Relaxed structures from a DFT study of these cases:
- C on O's site with added H near the interface of amorphous SiO2 on β-Ga2O3(-201)
- C on O's site near the interface of amorphous SiO2 on β-Ga2O3(-201)

They can include metastable forms and reference structures, such as a clean host or a free molecule. Learned potentials proposed many of the starting structures, and made any amorphous part.

A periodic cell (CGa60O155Si33, charge +2), relaxed in r2SCAN:
249
Lattice="10.5862 0 0 0.3246 10.5813 0 0 0 27.0751" pbc="T T T"
Ga 4.125 6.794 0.292
Ga 8.026 0.56 0.35
Ga 10.306 2.874 0.608
Ga 1.787 4.746 0.68
O 9.802 1.101 0.842
O 3.537 5.142 0.9
O 5.834 7.128 0.931
O 8.074 9.366 0.887
O 9.007 6.533 1.055
O 2.092 0.328 1.228
O 1.442 3.038 1.19
Ga 6.402 8.799 1.276
O 10.8 8.873 1.251
O 6.979 1.602 1.41
O 3.063 7.976 1.356
O 4.131 2.357 1.48
O 6.321 4.464 1.474
O 5.16 10.076 1.494
O 9.116 3.842 1.571
O 0.861 5.961 1.677
Ga 4.58 4.065 2.202
Ga 9.072 8.416 2.235
Ga 0.186 0.058 2.253
Ga 5.34 1.17 2.294
Ga 7.488 3.212 2.257
Ga 2.505 2.071 2.431
Ga 6.606 6.082 2.365
Ga 1.513 7.525 2.401
Ga 3.549 9.578 2.383
Ga 9.726 5.446 2.529
O 7.231 7.969 2.97
O 9.553 10.026 3.234
O 0.824 1.483 3.329
O 1.758 9.281 3.31
O 5.819 2.832 3.412
O 10.082 7.265 3.406
O 3.536 0.721 3.478
O 3.056 3.628 3.49
O 7.989 5.294 3.475
O 5.133 5.614 3.478
O 6.36 0.092 3.659
O 8.539 2.28 3.67
O 0.164 4.374 3.736
O 4.554 8.514 3.668
O 2.353 6.509 3.775
Ga 8.06 0.577 4.104
Ga 10.26 2.668 4.147
Ga 1.875 4.798 4.224
Ga 6.224 9.004 4.226
Ga 4.069 6.855 4.258
Ga 5.648 3.047 5.162
Ga 1.609 9.376 5.189
Ga 3.455 0.931 5.313
Ga 7.791 5.22 5.312
Ga 9.98 7.293 5.261
O 1.073 7.738 5.85
O 7.277 3.538 5.932
O 9.485 5.635 5.905
O 3.262 9.834 5.873
O 0.43 10.562 5.945
O 7.904 0.702 6.002
O 5.132 1.443 5.982
O 10.155 2.807 6.029
O 8.761 8.461 5.982
O 2.289 2.122 6.106
O 1.721 4.905 6.106
O 6.607 6.409 6.063
O 3.867 6.99 6.115
O 6.028 9.125 6.06
O 4.628 4.061 6.379
Ga 8.472 2.411 6.944
Ga 6.175 0.201 7.003
Ga 0.741 1.472 7.043
Ga 9.451 9.983 6.992
Ga 10.509 4.558 7.117
Ga 2.087 6.674 7.105
Ga 7.263 7.894 7.146
Ga 2.777 3.662 7.19
Ga 5.073 5.895 7.165
Ga 4.247 8.818 7.154
O 9.594 1.125 7.943
Ga 5.472 3.171 8.014
O 7.685 9.646 8.018
O 3.274 5.416 8.136
O 5.457 7.598 8.125
O 2.712 8.197 8.147
O 6.851 1.909 8.184
O 1.063 3.319 8.173
O 8.961 3.906 8.161
O 0.547 6.071 8.172
O 10.455 8.907 8.237
O 4.941 10.372 8.17
O 1.742 0.465 8.349
O 6.087 4.812 8.412
O 8.254 6.74 8.358
O 3.828 2.632 8.475
Ga 9.927 7.277 8.866
Ga 1.519 9.381 8.902
Ga 3.406 0.919 9.028
Ga 7.795 5.06 8.994
C 7.222 1.582 9.616
Ga 9.236 1.33 9.79
Ga 7.407 10.106 9.944
Ga 0.817 3.453 10.043
Ga 3.092 5.567 9.979
Ga 5.297 7.786 10.001
O 7.032 8.244 10.34
O 6.537 2.481 10.45
O 4.8 6.037 10.439
O 9.228 10.193 10.404
O 0.261 1.804 10.58
O 2.517 3.929 10.612
O 9.776 7.332 10.736
O 1.318 9.472 10.745
O 3.113 1.172 10.836
O 2.012 6.822 10.788
O 4.175 8.971 10.786
O 7.521 5.138 10.883
O 10.25 4.622 11.007
Ga 7.962 7.246 11.622
O 6.41 10.561 11.556
Ga 0.484 6.241 11.706
Ga 10.187 9.237 11.662
Ga 1.387 0.707 11.848
Ga 5.72 5.212 11.845
Ga 2.679 8.395 11.812
Ga 3.352 2.862 12.003
Ga 6.339 1.82 12.21
Ga 8.705 4.359 12.19
Ga 4.547 10.468 12.188
O 6.313 6.755 12.57
O 8.612 8.753 12.597
O 10.36 0.196 12.724
O 4.207 4.486 12.691
O 4.63 1.766 12.807
O 2.821 10.05 12.768
O 1.807 2.335 12.925
O 0.639 7.897 12.865
O 1.426 5.189 12.998
O 8.887 6.067 13.003
O 3.661 7.327 13.081
O 6.94 3.738 13.157
Ga 7.215 9.728 13.207
O 9.6 3.067 13.275
O 7.501 0.93 13.43
Ga 9.262 1.273 13.61
Ga 3.091 5.724 13.624
Ga 0.762 3.606 13.705
O 5.458 9.542 13.651
Ga 5.385 7.726 13.944
Si 8.323 6.677 14.503
Si 0.485 7.933 14.502
O 7.26 7.87 14.575
Si 6.928 3.923 14.855
O 0.815 9.433 14.98
O 1.58 6.895 15.08
O 9.699 7.309 15.106
O 7.763 5.279 15.171
O 5.42 4.038 15.44
O 0.596 4.24 15.405
O 9.313 0.627 15.514
O 4.734 7.151 15.542
O 7.593 2.61 15.555
O 3.04 5.137 15.568
Si 1.405 5.515 15.938
Si 0.515 10.512 16.126
O 1.179 1.191 16.308
Si 8.064 1.339 16.435
O 3.214 2.829 16.412
Si 4.12 4.154 16.389
O 6.893 0.339 16.89
Si 4.793 8.041 16.854
O 3.855 9.392 16.873
O 6.335 8.489 17.162
Si 2.135 2.056 17.333
O 0.902 5.911 17.387
O 0.394 9.668 17.468
O 8.935 1.749 17.709
O 4.414 4.655 17.893
Si 6.736 9.791 18.017
O 4.203 7.215 18.133
O 3.057 1.119 18.235
O 8.113 4.149 18.197
O 1.295 3.006 18.338
Si 3.789 10.157 18.318
O 9.11 6.443 18.73
O 6.44 6.107 18.798
Si 10.731 6.294 18.778
O 5.352 10.161 18.831
Si 8.476 2.742 18.898
Si 4.834 5.928 18.859
Si 0.936 9.272 18.962
O 7.979 9.514 19.02
Si 7.873 5.468 19.119
O 2.519 9.536 19.142
O 0.724 7.707 19.247
O 7.104 2.179 19.547
Si 0.642 3.486 19.762
O 0.533 5.099 19.78
O 9.742 2.842 19.886
O 10.497 10.132 19.884
Si 8.952 9.779 20.302
O 4.293 5.845 20.374
O 7.856 4.971 20.655
Si 6.9 1.562 21.047
O 1.47 3.074 21.059
O 7.997 0.398 21.153
O 5.401 0.989 21.206
O 9.092 8.518 21.309
O 3.273 10.332 21.728
Si 7.283 4.343 22.045
Si 4.384 5.581 21.993
O 7.322 2.726 22.078
Si 4.124 0.828 22.184
O 5.722 4.705 22.225
O 3.511 2.29 22.383
Si 2.318 3.354 22.409
O 3.017 4.81 22.415
O 0.886 8.799 22.533
Si 9.829 8.634 22.76
Si 2.156 9.791 22.836
O 4.533 6.887 22.948
O 8.269 4.907 23.181
O 1.184 0.577 23.379
O 9.268 9.982 23.484
O 4.685 0.378 23.63
O 9.35 7.324 23.582
O 1.369 3.127 23.732
O 3.085 9.18 24.008
Si 8.285 6.212 24.135
O 6.758 6.664 24.263
Si 0.86 1.746 24.416
Si 5.227 7.141 24.425
O 9.864 1.603 24.738
Si 4.415 9.877 24.655
O 5.476 8.702 24.848
Si 8.97 0.221 24.871
O 8.736 5.783 25.613
O 4.295 6.528 25.587
O 7.645 0.67 25.651
O 1.573 1.49 25.876
O 9.93 9.693 25.904
O 3.728 0.01 26.069
O 0.269 7.218 26.298
O 1.819 9.401 26.316
Si 2.239 0.216 26.654
O 0.161 4.611 26.698
Si 0.395 8.776 26.666
Si 9.822 6.029 26.754

A periodic cell (CGa60O155Si33, charge +2, net moment 2 μB), relaxed in r2SCAN:
249
Lattice="10.5862 0 0 0.3246 10.5813 0 0 0 27.0751" pbc="T T T"
Ga 8.005 0.574 0.348
Ga 4.104 6.807 0.29
Ga 10.275 2.88 0.607
Ga 1.77 4.747 0.673
O 9.786 1.102 0.831
O 3.518 5.147 0.871
O 5.821 7.148 0.904
O 8.058 9.376 0.872
O 8.995 6.543 1.042
O 2.064 0.328 1.217
O 1.418 3.031 1.159
O 10.785 8.871 1.242
Ga 6.384 8.818 1.271
O 6.957 1.616 1.404
O 3.042 7.978 1.368
O 4.112 2.365 1.47
O 6.3 4.469 1.457
O 5.139 10.088 1.495
O 9.087 3.848 1.564
O 0.847 5.953 1.686
Ga 0.168 0.063 2.246
Ga 4.563 4.071 2.203
Ga 9.053 8.418 2.22
Ga 5.321 1.188 2.3
Ga 7.456 3.223 2.269
Ga 6.585 6.094 2.334
Ga 2.478 2.078 2.41
Ga 1.486 7.528 2.406
Ga 3.528 9.588 2.384
Ga 9.708 5.443 2.518
O 7.212 7.978 2.956
O 9.542 10.019 3.224
O 0.799 1.49 3.33
O 1.723 9.287 3.316
O 3.489 0.719 3.448
O 5.791 2.853 3.424
O 7.97 5.304 3.444
O 5.097 5.646 3.425
O 10.058 7.264 3.403
O 3.009 3.642 3.45
O 6.351 0.09 3.63
O 8.526 2.275 3.655
O 4.53 8.528 3.673
O 10.717 4.375 3.751
O 2.314 6.523 3.795
Ga 8.046 0.572 4.087
Ga 10.234 2.666 4.164
Ga 1.85 4.8 4.225
Ga 4.042 6.862 4.243
Ga 6.203 9.016 4.215
Ga 5.598 3.055 5.204
Ga 1.568 9.382 5.195
Ga 3.407 0.92 5.28
Ga 7.779 5.205 5.275
Ga 9.957 7.279 5.257
O 5.082 1.401 5.874
O 7.271 3.54 5.873
O 9.458 5.628 5.915
O 1.03 7.752 5.876
O 3.224 9.827 5.863
O 7.933 0.646 5.972
O 6.591 6.401 6.017
O 8.751 8.458 5.997
O 0.421 10.58 6.009
O 2.279 2.121 6.12
O 10.109 2.793 6.061
O 1.691 4.901 6.11
O 3.846 7.007 6.105
O 6.027 9.127 6.058
O 4.503 4.17 6.201
Ga 6.128 0.266 6.995
Ga 8.366 2.401 6.962
Ga 9.425 9.996 6.98
Ga 0.714 1.522 7.068
Ga 2.864 3.668 7.131
Ga 10.497 4.533 7.112
Ga 5.055 5.815 7.075
Ga 2.079 6.654 7.091
Ga 7.227 7.885 7.084
Ga 4.23 8.79 7.12
O 9.519 1.174 8.04
O 6.827 1.773 7.997
O 3.277 5.406 8.146
O 5.442 7.536 8.101
O 2.685 8.19 8.128
O 7.627 9.636 8.052
O 4.889 10.342 8.121
O 1.09 3.308 8.175
O 8.933 3.909 8.197
O 0.538 6.058 8.157
O 6.104 4.782 8.334
O 8.246 6.802 8.33
O 10.396 8.96 8.286
O 1.708 0.497 8.36
Ga 5.657 3.046 8.442
O 3.913 2.637 8.47
Ga 9.943 7.273 8.824
Ga 1.51 9.393 8.847
Ga 3.403 0.922 8.967
Ga 7.791 5.139 8.959
Ga 9.259 1.375 9.86
Ga 7.393 9.794 9.889
Ga 0.879 3.432 10.033
Ga 3.128 5.495 9.989
Ga 5.26 7.625 9.955
O 6.608 3.038 10.346
O 6.966 8.093 10.421
O 4.843 5.896 10.526
O 9.068 10.313 10.456
O 0.279 1.807 10.622
O 2.577 3.86 10.642
O 9.816 7.344 10.7
O 4.159 8.86 10.702
O 1.284 9.466 10.701
O 3.104 1.133 10.795
C 7.701 2.564 10.823
O 2.021 6.761 10.757
O 5.931 0.259 10.877
O 7.599 5.318 10.862
O 10.304 4.592 10.98
Ga 7.991 7.097 11.627
Ga 10.174 9.207 11.588
Ga 0.487 6.2 11.69
Ga 2.638 8.353 11.746
Ga 1.423 0.669 11.856
Ga 4.596 10.41 11.904
Ga 3.413 2.801 12.045
Ga 5.765 5.111 11.998
Ga 8.721 4.199 12.065
Ga 6.485 1.504 12.181
O 8.641 8.664 12.512
O 10.369 0.138 12.687
O 4.764 1.676 12.693
O 6.365 6.652 12.739
O 2.91 9.998 12.688
O 4.2 4.412 12.797
O 0.708 7.878 12.83
O 1.862 2.274 12.96
O 1.42 5.144 12.994
O 8.957 5.971 13.006
O 3.618 7.267 13.002
O 6.937 3.84 13.197
O 9.63 3 13.315
O 5.66 9.466 13.269
O 7.537 0.671 13.489
Ga 9.289 1.216 13.604
Ga 3.072 5.677 13.633
Ga 7.448 9.427 13.635
Ga 0.785 3.558 13.715
Ga 5.261 7.742 13.779
Si 8.426 6.619 14.49
Si 0.579 7.913 14.465
O 7.404 7.885 14.666
Si 6.973 3.957 14.873
O 1.671 6.869 15.047
O 0.88 9.417 14.961
O 9.805 7.271 15.07
O 7.822 5.297 15.241
O 0.676 4.219 15.418
O 4.762 7.277 15.444
O 9.355 0.594 15.512
O 7.643 2.589 15.483
O 5.487 4.045 15.519
O 3.105 5.145 15.618
Si 1.462 5.508 15.947
Si 0.569 10.489 16.117
O 1.216 1.18 16.301
Si 8.101 1.343 16.407
O 3.26 2.81 16.428
Si 4.163 4.139 16.431
O 6.924 0.338 16.846
Si 4.819 8.084 16.806
O 3.888 9.439 16.858
O 6.359 8.515 17.145
Si 2.153 2.058 17.337
O 0.922 5.953 17.367
O 0.444 9.642 17.454
O 8.945 1.77 17.687
O 4.431 4.637 17.941
O 4.218 7.204 18.038
Si 6.766 9.812 18.005
O 8.088 4.158 18.171
O 3.046 1.124 18.273
O 1.296 3.017 18.317
Si 3.814 10.17 18.322
O 9.119 6.449 18.691
Si 4.844 5.957 18.843
O 6.449 6.145 18.784
Si 10.739 6.306 18.761
O 5.383 10.185 18.817
Si 8.464 2.756 18.877
Si 0.971 9.265 18.96
O 8.014 9.546 19
Si 7.876 5.485 19.092
O 2.56 9.504 19.133
O 0.731 7.708 19.259
O 7.096 2.177 19.523
Si 0.635 3.492 19.743
O 0.535 5.105 19.753
O 9.732 2.859 19.86
O 10.536 10.148 19.861
Si 8.989 9.807 20.287
O 4.287 5.93 20.352
O 7.87 4.986 20.625
Si 6.914 1.57 21.034
O 1.45 3.08 21.045
O 8.046 0.438 21.128
O 5.436 0.955 21.218
O 9.111 8.546 21.291
O 3.293 10.329 21.716
Si 7.282 4.369 22.015
Si 4.379 5.617 21.965
O 7.315 2.751 22.05
Si 4.133 0.838 22.172
O 5.72 4.739 22.167
O 3.531 2.313 22.294
Si 2.328 3.364 22.376
O 3.018 4.825 22.366
O 0.892 8.807 22.524
Si 9.833 8.653 22.753
Si 2.163 9.801 22.823
O 4.519 6.908 22.935
O 8.263 4.93 23.155
O 1.185 0.598 23.331
O 9.274 10.003 23.472
O 4.647 0.442 23.649
O 9.335 7.344 23.564
O 1.407 3.13 23.715
O 3.082 9.204 24.006
Si 8.273 6.229 24.12
O 6.741 6.664 24.246
Si 0.88 1.75 24.396
Si 5.22 7.169 24.409
O 9.885 1.613 24.727
Si 4.415 9.9 24.652
O 5.497 8.736 24.785
Si 8.982 0.235 24.866
O 7.657 0.692 25.64
O 8.725 5.796 25.595
O 4.278 6.588 25.575
O 1.603 1.472 25.841
O 9.934 9.694 25.886
O 4.061 10.565 26.089
O 0.26 7.217 26.288
O 1.817 9.389 26.309
Si 2.238 0.204 26.648
O 10.724 4.618 26.692
Si 9.806 6.035 26.742
Si 0.389 8.774 26.659

A periodic cell (CGa60O155Si33, net moment 2 μB), relaxed in r2SCAN:
249
Lattice="10.5862 0 0 0.3246 10.5813 0 0 0 27.0751" pbc="T T T"
Ga 4.107 6.837 0.319
Ga 8.001 0.59 0.384
Ga 10.274 2.885 0.656
Ga 1.771 4.758 0.696
O 9.793 1.1 0.837
O 3.525 5.159 0.842
O 5.835 7.171 0.905
O 8.057 9.388 0.894
O 1.44 3.021 1.118
O 8.976 6.532 1.054
O 2.077 0.323 1.222
Ga 6.385 8.836 1.336
O 10.771 8.881 1.263
O 6.948 1.639 1.415
O 3.04 7.998 1.387
O 4.127 2.374 1.482
O 6.306 4.47 1.464
O 5.141 10.109 1.52
O 9.077 3.858 1.577
O 0.84 5.977 1.683
Ga 4.57 4.082 2.225
Ga 0.163 0.07 2.285
Ga 5.325 1.207 2.35
Ga 7.452 3.232 2.318
Ga 6.597 6.099 2.334
Ga 9.046 8.451 2.272
Ga 2.485 2.089 2.413
Ga 1.487 7.538 2.439
Ga 3.536 9.601 2.425
Ga 9.703 5.455 2.545
O 7.216 7.988 2.979
O 0.8 1.519 3.313
O 1.72 9.305 3.329
O 9.534 10.046 3.26
O 2.991 3.671 3.405
O 5.09 5.67 3.389
O 10.056 7.279 3.417
O 3.496 0.735 3.463
O 5.793 2.865 3.465
O 7.965 5.303 3.456
O 6.379 0.084 3.633
O 8.546 2.265 3.653
O 0.147 4.369 3.73
O 4.556 8.525 3.673
O 2.335 6.521 3.788
Ga 8.045 0.594 4.176
Ga 10.239 2.673 4.209
Ga 1.856 4.807 4.246
Ga 4.058 6.862 4.271
Ga 6.212 9.031 4.268
Ga 1.554 9.406 5.227
Ga 3.416 0.926 5.31
Ga 5.604 3.068 5.277
Ga 7.785 5.212 5.304
Ga 9.945 7.314 5.289
O 3.23 9.822 5.845
O 5.1 1.391 5.872
O 7.294 3.539 5.871
O 9.476 5.643 5.893
O 1.044 7.752 5.851
O 0.061 0.026 5.983
O 7.892 0.705 6.049
O 6.59 6.405 6.025
O 8.729 8.504 5.986
O 2.258 2.135 6.077
O 10.101 2.806 6.074
O 4.444 4.245 6.084
O 1.686 4.904 6.106
O 3.859 7.018 6.11
O 6.024 9.153 6.087
Ga 9.404 10.033 7.031
Ga 6.104 0.35 7.123
Ga 0.701 1.542 7.081
Ga 8.31 2.445 7.09
Ga 2.896 3.657 7.122
Ga 10.514 4.533 7.112
Ga 5.062 5.778 7.106
Ga 2.089 6.655 7.088
Ga 7.21 7.915 7.107
Ga 4.242 8.789 7.119
O 9.531 1.18 8.055
O 3.283 5.403 8.117
O 0.547 6.065 8.143
O 5.457 7.54 8.094
O 2.698 8.181 8.121
O 7.626 9.671 8.08
O 4.869 10.339 8.123
O 6.762 1.874 8.159
O 1.101 3.303 8.165
O 8.956 3.951 8.159
O 10.433 8.923 8.221
O 1.723 0.461 8.302
O 6.099 4.715 8.339
O 8.251 6.806 8.303
O 3.918 2.602 8.375
Ga 9.944 7.268 8.83
Ga 7.782 5.134 8.924
Ga 1.52 9.377 8.857
Ga 3.386 0.931 8.967
Ga 5.592 3.057 8.979
Ga 9.38 1.312 9.915
Ga 5.267 7.692 9.948
Ga 0.935 3.405 10.047
Ga 3.111 5.532 9.963
Ga 7.458 9.826 9.951
O 6.987 8.105 10.415
O 9.209 10.173 10.354
O 0.49 1.707 10.54
O 4.793 6.001 10.479
O 2.607 3.897 10.621
O 9.809 7.28 10.691
O 4.184 8.937 10.682
O 1.319 9.414 10.695
O 3.199 1.149 10.787
O 5.491 3.265 10.844
O 7.626 5.222 10.801
O 2.014 6.773 10.763
O 6.017 0.359 10.859
C 8.191 2.353 11.035
O 10.337 4.53 10.993
Ga 7.97 7.038 11.606
Ga 10.219 9.17 11.609
Ga 0.485 6.168 11.678
Ga 2.689 8.384 11.73
Ga 5.711 4.959 11.796
Ga 1.492 0.715 11.89
Ga 6.44 1.87 12.021
Ga 3.587 2.811 11.969
Ga 4.666 10.469 11.953
Ga 8.711 4.123 12.065
O 8.644 8.642 12.479
O 6.352 6.498 12.641
O 10.39 0.154 12.665
O 2.934 10.02 12.687
O 4.785 1.596 12.811
O 0.681 7.865 12.831
O 1.953 2.316 12.913
O 4.194 4.432 12.86
O 1.399 5.176 13.027
O 8.944 5.935 12.981
O 3.62 7.303 13.012
O 6.952 3.757 13.234
O 5.665 9.382 13.197
O 7.484 0.724 13.44
Ga 9.214 1.254 13.431
O 9.68 3.023 13.392
Ga 7.441 9.493 13.528
Ga 3.081 5.691 13.578
Ga 0.852 3.536 13.704
Ga 5.35 7.644 13.718
Si 8.393 6.599 14.441
Si 0.541 7.898 14.457
O 7.355 7.863 14.548
Si 6.961 3.935 14.873
O 0.857 9.403 14.949
O 1.636 6.881 15.073
O 9.754 7.271 15.053
O 7.793 5.297 15.231
O 0.727 4.183 15.427
O 4.804 7.242 15.409
O 9.321 0.563 15.504
O 7.629 2.597 15.547
O 5.485 4.03 15.556
O 3.114 5.177 15.658
Si 1.473 5.499 15.935
Si 0.52 10.485 16.08
O 1.185 1.166 16.293
Si 8.094 1.312 16.383
O 3.235 2.814 16.435
Si 4.149 4.138 16.429
Si 4.838 8.052 16.759
O 3.906 9.409 16.821
O 6.906 0.32 16.852
O 6.371 8.482 17.146
Si 2.127 2.04 17.315
O 0.903 5.92 17.361
O 0.425 9.634 17.432
O 8.914 1.72 17.701
O 4.42 4.609 17.961
O 4.223 7.186 18.006
Si 6.758 9.794 17.991
O 3.028 1.091 18.237
O 8.063 4.137 18.171
O 1.279 2.975 18.335
Si 3.808 10.141 18.277
Si 10.722 6.287 18.737
O 9.101 6.433 18.683
Si 4.83 5.942 18.825
O 6.437 6.129 18.806
O 5.368 10.162 18.804
Si 8.432 2.726 18.86
Si 0.964 9.243 18.918
O 7.995 9.538 19.014
Si 7.864 5.465 19.086
O 2.556 9.469 19.095
O 0.711 7.69 19.241
O 7.063 2.173 19.538
Si 0.596 3.476 19.733
O 0.504 5.089 19.744
O 9.694 2.844 19.854
O 10.544 10.121 19.85
O 4.269 5.937 20.341
Si 8.996 9.803 20.274
O 7.877 4.975 20.627
Si 6.925 1.552 21.044
O 8.091 0.454 21.118
O 1.374 3.088 21.068
O 5.475 0.878 21.268
O 9.095 8.554 21.301
O 3.302 10.285 21.707
Si 4.372 5.609 21.944
Si 7.279 4.361 22.01
O 3.528 2.309 22.139
O 7.303 2.742 22.063
O 5.716 4.734 22.149
Si 4.118 0.824 22.151
Si 2.326 3.348 22.344
O 3.017 4.808 22.351
O 0.878 8.791 22.529
Si 9.816 8.658 22.762
Si 2.155 9.782 22.811
O 4.508 6.89 22.925
O 8.251 4.925 23.159
O 1.183 0.594 23.282
O 9.272 10.009 23.489
O 9.312 7.345 23.567
O 4.528 0.532 23.686
O 1.472 3.095 23.723
O 3.059 9.196 24.01
Si 8.264 6.22 24.131
O 6.727 6.643 24.257
Si 0.922 1.718 24.393
Si 5.219 7.194 24.387
O 5.531 8.779 24.628
Si 4.398 9.901 24.638
O 9.928 1.599 24.738
Si 8.999 0.239 24.89
O 8.722 5.789 25.6
O 4.279 6.696 25.586
O 7.681 0.717 25.662
O 1.675 1.412 25.808
O 9.936 9.687 25.894
O 4.085 10.465 26.121
O 0.235 7.218 26.299
O 1.81 9.361 26.326
Si 2.261 0.156 26.67
O 10.718 4.622 26.708
Si 0.377 8.768 26.69
Si 9.793 6.027 26.767
